First-principles data

MoH2Br8 (C2/m) by r2SCAN+rVV10 => formation enthalpy -0.39 eV atom⁻¹
Hf6IrN4 (Cmcm) by r2SCAN meta-GGA => formation enthalpy -1.61 eV atom⁻¹
BaSr2CaSb2O (I4mm) by r2SCAN+rVV10 => formation enthalpy -1.82 eV atom⁻¹
Ba4MgIn3 (P4/mmm) by r2SCAN meta-GGA => formation enthalpy -0.41 eV atom⁻¹
Ba5PdAu (C2/c) by r2SCAN meta-GGA => formation enthalpy -0.36 eV atom⁻¹
GaBi (P-1) by r2SCAN+rVV10 => formation enthalpy 0.17 eV atom⁻¹
NaBiWO4(SeO4) (I-4) by r2SCAN meta-GGA => formation enthalpy -1.64 eV atom⁻¹
CrRh4Ga3 (R-3m) by r2SCAN meta-GGA => formation enthalpy -0.63 eV atom⁻¹
PbNp(PO4)2 (R-3) by r2SCAN+U => formation enthalpy -2.67 eV atom⁻¹
Cu2AuAl (I-4m2) by r2SCAN meta-GGA => formation enthalpy -0.24 eV atom⁻¹
C6H2Cl2INO2 (Pnma) by r2SCAN+rVV10 => formation enthalpy -0.02 eV atom⁻¹
Mg6CrVO8 (P4/mmm) by r2SCAN+U => formation enthalpy -2.73 eV atom⁻¹
Na4CaFe4(PO4)6 (C2) by r2SCAN+U => formation enthalpy -2.43 eV atom⁻¹
LaPt3Al6 (P21/m) by r2SCAN meta-GGA => formation enthalpy -0.97 eV atom⁻¹
K3Zn2NiF9 (P-3m1) by r2SCAN+U => formation enthalpy -2.79 eV atom⁻¹
NaLiCrCl6 (P312) by r2SCAN+U => formation enthalpy -1.47 eV atom⁻¹
Ta5W3 (P4/mmm) by r2SCAN meta-GGA => formation enthalpy -0.08 eV atom⁻¹
ZnPuF6·3H2O (C2/c) by r2SCAN meta-GGA => formation enthalpy -2.17 eV atom⁻¹
Ru2Ge3 (P-4c2) by r2SCAN meta-GGA => formation enthalpy -0.32 eV atom⁻¹
C4H12FNO4Os (Aem2) by r2SCAN+rVV10 => formation enthalpy -0.50 eV atom⁻¹
La5In2Sn2 (Cmce) by r2SCAN meta-GGA => formation enthalpy -0.71 eV atom⁻¹
CoF3 (C2/m) by r2SCAN+U+rVV10 => formation enthalpy -2.02 eV atom⁻¹; vs observed: CoF3 (R-3c): formation enthalpy = -790 kJ/mol (298 K)
TlOs2O2Cl6 (C2/m) by r2SCAN+rVV10 => formation enthalpy -0.96 eV atom⁻¹
Y3CTe2 (Immm) by r2SCAN+rVV10 => formation enthalpy -1.21 eV atom⁻¹
C12H30N8O6Pt (P-1) by r2SCAN+rVV10 => formation enthalpy -0.40 eV atom⁻¹
PbBiPuO6 (P-31c) by r2SCAN+U => formation enthalpy -1.78 eV atom⁻¹
LiGa(PO4)F (P-1) by r2SCAN meta-GGA => formation enthalpy -2.53 eV atom⁻¹
Ag6ZnAl (P-6m2) by r2SCAN meta-GGA => formation enthalpy -0.02 eV atom⁻¹
V6NiRh5 (Immm) by r2SCAN meta-GGA => formation enthalpy -0.37 eV atom⁻¹
WCr3 (Fm-3m) by r2SCAN meta-GGA => formation enthalpy 0.13 eV atom⁻¹
Zn5Ga2Al2 (Imma) by r2SCAN meta-GGA => formation enthalpy 0.11 eV atom⁻¹
FrPuO4 (P4/mmm) by r2SCAN+U => formation enthalpy -2.30 eV atom⁻¹